{"compound": "hexagonal divanadium nitride", "system": "uniaxial strain ∥ [11-20]: -1%", "method": "GFN1-xTB (tight binding)", "atomic volume [Å³/atom]": 10}